Calculated properties

Crystal & Symmetry & Case & Theory & Remark & Result \\
\hline
InGaZnO$_{4}$ & #10 & (F$_\text{i}$–H$_\text{i}$) defect complex, ordered mixed crystal & HSE06 & F_i–H_i(+2) is lower with its parts further apart; the host may rearrange around F_i–H_i(+2); F_i(+1) can rearrange into a lower defect; F_i can rearrange into a lower defect & binding energy E$_{b}$ (F$_\text{i}^{•}$ + H$_\text{i}^{•}$ ⇌ (F$_\text{i}$-H$_\text{i}$)$^{••}$, energy cost of separating the pair) 0.03 eV \\
LiNbO2 & P63/mmc & interstitial H & DD-RSH-CAM & - & (+1/0) donor level above the valence band 1.82 eV; (+1/0) donor level below the conduction band 0.76 eV; (0/−1) acceptor level above the valence band 2.03 eV; (0/−1) acceptor level below the conduction band 0.55 eV \\
In$_{3}$Ga$_{5}$O$_{12}$ & #230 & interchange of one Ga atom and one In atom, charge: 0 & r²SCAN & - & total energy change on exchanging the positions of two nearby atoms 1.72 eV \\
RbLiHfS3 & Cmcm & Li vacancy, in the growth that favours it most & r2SCAN with HSE06 band edges & further charges may be stable & defect formation energy at mid-gap 0.19 eV \\
HfZr$_{4}$TiSi$_{4}$ & #83 & (110) slab, Si-terminated, with Zr$_{2}$Si$_{2}$ beneath & r²SCAN & - & WF 4.53 eV \\
TeSe$_{2}$ & #166 & self-localized electron & r2SCAN+rVV10 & no self-trapped carrier was found & trapping energy 0.00 eV \\
TaNbGaC & P63mc & (10-10) surface, ending in Ga (out of TaNbGa) over TaNb (out of TaNbGa) and 2 C & r²SCAN & - & WF 4.04 eV \\
Hf$_{2}$Co$_{2}$Ir$_{2}$GaAl & #115 & (001) slab, HfGa-terminated, with CoIr beneath & r²SCAN & - & WF 3.64 eV \\
Cd$_{4}$ZnSe$_{5}$ & #160 & Zn$_\text{Cd}$ center, Wyckoff position 3a at (0, 0, 0.2), chemical potentials most favourable to the defect & r2SCAN+rVV10 with HSE06 band edges & - & defect formation energy at mid-gap -0.02 eV \\
beta-Ga2O3 & C2/m & S on O's site next to Zr on Ga's site & r²SCAN & S_O–Zr_Ga(+5) may not be converged; the host may rearrange around S_O–Zr_Ga(+5) & (+5/+3) transition level above the valence band 0.07 eV \\
BaMg$_{2}$Sb$_{2}$ & #164 & (10$\bar{1}$1) slab, Mg-terminated, with Sb beneath & r2SCAN+rVV10 & - & azimuthally averaged tensile surface stress 0.2 N/m \\
PbUO$_{4}$ & #57 & self-localized electron & r²SCAN & - & trapping energy 0.63 eV; level depth from the CBM (E$_{CBM}$ − E) 1.31 eV; energy cost of the lattice distortion 0.68 eV; barrier height for site-to-site hopping 0.20 eV \\
β-Si$_{3}$N$_{4}$ & - & (O$_\text{i}$–O$_\text{i}$) defect complex & HSE06 & O_i–O_i(-4) may not be converged; O_i–O_i can rearrange into a lower defect; shallow levels aren't counted & minimum stable charge -4 e \\
tetragonal LaOF & - & H$_\text{i}$ center & HSE06 & - & (+1/−1) transition level above the valence band 3.56 eV; (+1/−1) transition level below the conduction band 2.80 eV \\
AlTaO$_{4}$ & #109 & Al$_\text{Ta}$ center & r2SCAN with HSE06 band edges & further charges may be stable & number of unpaired electrons in the -1 charge state 1; number of unpaired electrons in the -2 charge state 0.00 \\
AgCuCdSnSe$_{4}$ & #82 & (001) slab, terminated by half a plane of Se, with CuSn beneath & r2SCAN+rVV10 & - & WF 5.53 eV \\